DFT results

DFT-r2SCAN run on gallium substituted into the Σ9 (221)[1-10] symmetric tilt grain boundary of fcc aluminum, coverage of 1 Ga per 0.48 nm² of grain boundary, strained in tension perpendicular to the boundary at 0 K without Poisson contraction, 80-site bicrystal supercell with a smallest lateral dimension of 5.6 Å and boundaries separated by 14 Å (remark: not checked against measurements) finished: last normal stress before it first gives way = 8.5 GPa